Simulation summary

Compound & Space group & System & Method & Remark & Result \\
\hline
Cd$_6$S$_5$Se & C2 & neutral vacancy on the Cd sublattice (site 2 of 3), 36-atom supercell, referenced to the pure elements & SG4 & doubtful: it includes the strain energy of another functional's geometry & energy of formation 4.00 eV \\
W3Si4 & I4/mmm & (100) surface, 6.3 Å film & DFT (PBEsol) & - & DOS near E$_F$ (about ±0.2 eV) 0.688 states/eV per atom \\